amorphous InGaZnO_x (In/Ga/Zn molar ratio 4/2/3), In atom (bonded to 5 O; to 6 O without the defect; 2.44 Å from the defect) at an O vacancy (charge +2; the missing O was bonded to 2 In and 1 Zn; nearest metals Zn at 2.0 Å, In at 2.4 Å, In at 2.6 Å, In at 3.1 Å and Zn at 3.1 Å) by DFT (r2SCAN) (remark: such values missed their lab check, which had only other elements; a learned potential made the glass) => ¹¹⁵In quadrupole coupling C_Q (eQV_zz/h) -120 MHz, asymmetry η$_Q$ of the quadrupole coupling tensor 0.72
amorphous In-Ga-Zn oxide (In:Ga:Zn = 2:3:1), Ga atom (bonded to 4 O; 3.21 Å from the defect) at interstitial H (charge -1; as a hydroxyl; nearest metals Ga at 2.5 Å, In at 2.5 Å, Ga at 2.6 Å, Ga at 3.0 Å and Ga at 3.0 Å) by LAK on r2SCAN geometries (remark: such values missed their lab check; a learned potential made the glass; it may ionize in a larger cell; metals trap two of the electrons, and in HSE06 such forms are almost never as stable as charge +1) => NQCC C_Q for Ga-71 10.1 MHz
CH3CCH2 adsorbed on Al/Ir-terminated IrAl(110) by rev-vdW-DF2 => net QTAIM charge on the adsorbate -0.40 e, ΔΦ upon adsorption (1 adsorbate per 1.02 nm²) -0.60 eV, largest harmonic frequency of the adsorbed species 2987 cm^-1
gas-phase ion-pair formation e⁻ + BH(OtBu) → B(OtBu)⁺ (as loosely held pieces) + H⁻ + e⁻ by CCSD(T)//ωB97X-D3(BJ) (remark: not checked against measurements) => thermochemical threshold at 0 K 9.82 eV
OSG (SiCOH) with one methyl group per three Si atoms (modeled as Si$_{30}$C$_{10}$O$_{55}$H$_{30}$), reaction Si-O + H2 → Si-H + H-O of one molecule with one Si-O bond, at the bond with the most stable TS found by r2SCAN on r2SCAN+rVV10 geometries (remark: barely checked against measurements; the glass is a bond-switching model; probably about 0.2 eV too low, to judge by coupled cluster on molecules) => barrier height from the molecule's lowest-energy configuration adjacent to the bond 2.22 eV
P diffusion along the Σ5 (210)[001] symmetric tilt grain boundary in fcc Cu by DFT (PBEsol) (remark: the same calculation in r2SCAN missed its lab check) => segregation energy relative to the most stable site in bulk Cu (negative = favourable) -0.85 eV
aqueous cleavage of the Ge-F bond of Ge(OH)3-F by H2O2 (keeping its O-O bond), 3 added explicit waters, c(etchant) = 1 mol/L, along the associative path by ωB97M-V/SMD//B3LYP-D4 (remark: this method missed its lab check; in ωB97M-V/SMD it lies below a neighboring minimum, so is no barrier from that side) => G(TS2) − G(separated reactants) for H transfer at 25 °C 26.3 kJ mol⁻¹
native oxide of tungsten, modeled as amorphous WO$_3$ with 4.1 OH per nm², reaction [C2H3O2]* + MoO2Cl2 → Cl* + [C2H3O2]MoO2Cl at a full inhibitor layer of acetic acid (bound by AcOH + OH* → C2H3O2* + H2O; 3.4 per nm²), less one molecule per cell,, surface cell area 1.46 nm², p = 10 Pa by transition-state theory on rev-vdW-DF2//r2SCAN+rVV10 (remark: not checked against measurements; from a constrained structure, not a true saddle; one patch of a glass that a learned potential made; with estimated vibrations) => log10(k/s⁻¹) from the adsorbed state at 400 °C -2.4
wurtzite AlN [P63mc], interstitial O, charge -1, spin 1/2, about Cs symmetry, nucleus: O with 3 Al at 1.73 to 1.96 Å, part of the defect, 2.03 Å from the atom with the most spin by DD-PBE0 on HSE06 geometries (remark: this charge is never the stable one) => ¹⁷O Fermi contact term -93.8 MHz, ¹⁷O dipolar hyperfine coupling T (A∥ = a$_{iso}$ + 2T) -40.6 MHz, ¹⁷O C$_Q$ -2.68 MHz, spin-up minus spin-down electron count in the atom's Voronoi cell 0.238 electrons
amorphous InGaZnO$_4$ generated with a cooling rate of 3 K/ps, O atom (bonded to 2 In and 1 Zn; 3.19 Å from the defect) at interstitial H (charge +1; as a hydroxyl; nearest metals Ga at 2.3 Å, Ga at 2.7 Å, In at 2.8 Å, Zn at 2.9 Å and In at 3.0 Å) by HSE06 on r2SCAN geometries (remark: such values missed their lab check; a learned potential made the glass; includes a lasting rearrangement of the glass) => C_Q(¹⁷O) 5.24 MHz
bare α-Al2O3(0001), Si atom (in Cl5Si2; bonded to 2 Cl and Si, and to 3 O of the surface) of reacted Si2Cl6 (split into Cl5Si2 (on Al and O) and Cl (on Al)), coverage 0.73 per nm² by HSE06 ΔSCF on r2SCAN+rVV10 geometries (remark: its lab check passed, but had no case like this; other products may be lower) => Si 2p3/2 BE (vs. E$_{vac}$ of the adsorbate-free surface, one-point calibration to experiment) 107.98 eV
Al substituting for Co at the Σ3 (112)[1$\bar{1}$0] symmetric tilt boundary in fluorite CoSi$_2$, A = 1.04 nm² per solute by DFT (PBEsol) (remark: not checked against measurements) => segregation energy at the most stable site, relative to a substitutional site in bulk CoSi$_2$ (negative = favorable segregation) -0.63 eV